First-principles data

* C10H10ClNO3 [P-1, #2]: r²SCAN+rVV10 energy above the ground-state hull 187 meV/atom, E_coh per atom 4.97 eV per atom, mass per unit volume 1.58 g cm⁻³
* Sc2Ru3Sn5 intermetallic [I-43m, #217]: r2SCAN meta-GGA DOS at E_F with SOC 0.46 per eV per atom
* Ba2CuGa [P21/m]: r2SCAN meta-GGA Im ε_inter at ħω = 3 eV 8.7, Im ε_inter at ħω = 5 eV 3.2
* NbV6Mo5 intermetallic [Cmmm, #65]: r2SCAN meta-GGA reflectivity (450 nm) 57 %, reflectivity (550 nm) 61 %, reflectivity (633 nm) 60 %, reflectivity (650 nm) 60 %
* Ba2P2O7 [P1, #1]: HSE06 hybrid DFT calculated band gap 7.2 eV
* silver gallium molybdenum oxide (AgGaMo2O8) [P-3m1, #164]: HSE06 hybrid DFT calculated direct band gap 4.69 eV, calculated band gap with SOC 4.53 eV
* RuCuZn3 intermetallic [Cmcm, #63]: r2SCAN meta-GGA σ_abs/V for a small spherical nanoparticle in water at λ = 400–700 nm 17 μm²/μm³, σ_abs/V for a small spherical nanoparticle in water at λ = 700–1350 nm 6.0 μm²/μm³
* ordered Ta1.5Nb0.5S3 [P6_322, #182]: r2SCAN meta-GGA total magnetic moment per atom 0.0 μB per atom